Calculated properties

VMoSe4 in Cm
functional: HSE06+D3(BJ)
near-Fermi-level density of states (DOS, window half-width ≈ 0.2 eV): 0.329 states/eV per atom

W6PtRh in P4/mmm
functional: LDA (VWN)
near-Fermi-level density of states (DOS, window half-width ≈ 0.2 eV): 0.905 states/eV per atom

TaRu2 in P6_422, at 4 GPa
functional: PBEsol
near-Fermi-level density of states (DOS, window half-width ≈ 0.2 eV): 1.155 states/eV per atom

Ni5AgSe in P4/mmm, cell parameters taken from Pd5AgSe
functional: optB88-vdW
near-Fermi-level density of states (DOS, window half-width ≈ 0.2 eV): 1.715 states/eV per atom

Ti3NbFe2 in P4/mmm
functional: r2SCAN
near-Fermi-level density of states (DOS, window half-width ≈ 0.2 eV): 0.529 states/eV per atom
G_VRH: 80.85 GPa
E_Hill: 210.4 GPa
c11: 349.1 GPa
c12: 88.57 GPa
c13: 114.2 GPa

Cr4SiC2P in P-6m2, on the lattice of Nb4SiC2P
functional: PBEsol
near-Fermi-level density of states (DOS, window half-width ≈ 0.2 eV): 0.946 states/eV per atom
electron spin polarization in an energy window around E_F: 39.03 %
largest atomic spin magnetic moment: 1.555 Bohr magnetons

GdScSi in I4/mmm, (001) in-plane biaxial strain of +1.5%
functional: r2SCAN
near-Fermi-level density of states (DOS, window half-width ≈ 0.2 eV): 0.437 states/eV per atom
electron spin polarization in an energy window around E_F: 59.70 %
largest atomic spin magnetic moment: 7.019 Bohr magnetons

EuCa6 in R-3
functional: HSEsol
near-Fermi-level density of states (DOS, window half-width ≈ 0.2 eV): 1.011 states/eV per atom
electron spin polarization in an energy window around E_F: 18.36 %
largest atomic spin magnetic moment: 7.322 Bohr magnetons

InCoS2 in P6_3/mmc
functional: PBEsol
near-Fermi-level density of states (DOS, window half-width ≈ 0.2 eV): 0.512 states/eV per atom

Ta3VC4 in Pm-3m, ε_[001] = -0.8%, uniaxial
functional: AM05
near-Fermi-level density of states (DOS, window half-width ≈ 0.2 eV): 0.438 states/eV per atom

Mo5Ru3Ni2 in Cm, at 2.5 GPa
functional: r2SCAN
near-Fermi-level density of states (DOS, window half-width ≈ 0.2 eV): 0.890 states/eV per atom

Ru2Hf2C3 in C2/m, ε_[001] = +1.5%, uniaxial
functional: PBEsol
near-Fermi-level density of states (DOS, window half-width ≈ 0.2 eV): 0.521 states/eV per atom
strain energy per atom: 2.379 meV atom⁻¹
applied uniaxial stress (σ > 0 for tension): 4.268 GPa

Hg2ZnTe3 in I4/mmm
functional: r2SCAN
near-Fermi-level density of states (DOS, window half-width ≈ 0.2 eV): 0.467 states/eV per atom

Pd4Cu3Pb in I4/mmm
functional: MVS
near-Fermi-level density of states (DOS, window half-width ≈ 0.2 eV): 0.308 states/eV per atom

Hf2Rh6C in Fm-3m
functional: r2SCAN
near-Fermi-level density of states (DOS, window half-width ≈ 0.2 eV): 0.651 states/eV per atom
G_VRH: 111.0 GPa
E_Hill: 290.3 GPa
c11: 371.1 GPa
c12: 191.3 GPa
c44: 127.9 GPa

Rh7Au2 in P-31m
functional: HSE06
near-Fermi-level density of states (DOS, window half-width ≈ 0.2 eV): 0.924 states/eV per atom

CoCuIn in I4mm, at 12 GPa
functional: BEEF-vdW
near-Fermi-level density of states (DOS, window half-width ≈ 0.2 eV): 0.606 states/eV per atom
avg. Fermi velocity v_F: 3.270 10⁵ m/s

TaNb2MoC4 in Cm, +1.8% [100]/[010] shear strain
functional: PBEsol
near-Fermi-level density of states (DOS, window half-width ≈ 0.2 eV): 0.315 states/eV per atom
strain energy per atom: 3.014 meV atom⁻¹
σ_shear: 4.950 GPa

NbTi2SSe5 in P3m1, (0001) in-plane biaxial strain of +1%
functional: r2SCAN+rVV10
near-Fermi-level density of states (DOS, window half-width ≈ 0.2 eV): 0.412 states/eV per atom
strain energy per atom: 1.693 meV atom⁻¹
average in-plane stress (tensile positive): 1.504 GPa

DyTi2InGa3 in Fmm2, +5.4% [001]/[010] shear strain
functional: PBEsol
near-Fermi-level density of states (DOS, window half-width ≈ 0.2 eV): 1.773 states/eV per atom
electron spin polarization in an energy window around E_F: -54.00 %
largest atomic spin magnetic moment: 4.712 Bohr magnetons
σ_shear: 2.144 GPa

NbAg3 in P4/nmm, ε_[001] = -1.5%, uniaxial
functional: HSE06
near-Fermi-level density of states (DOS, window half-width ≈ 0.2 eV): 0.370 states/eV per atom

Ni2Ag2In5Bi in P3m1
functional: HSE06
near-Fermi-level density of states (DOS, window half-width ≈ 0.2 eV): 0.369 states/eV per atom

Fe7Ni in Fm-3m
functional: rVV10
remark: not the ground state
near-Fermi-level density of states (DOS, window half-width ≈ 0.2 eV): 1.412 states/eV per atom
electron spin polarization in an energy window around E_F: -50.38 %
largest atomic spin magnetic moment: 2.559 Bohr magnetons

hcp cadmium in P6_3/mmc, at 1.5 GPa
functional: rSCAN
near-Fermi-level density of states (DOS, window half-width ≈ 0.2 eV): 0.260 states/eV per atom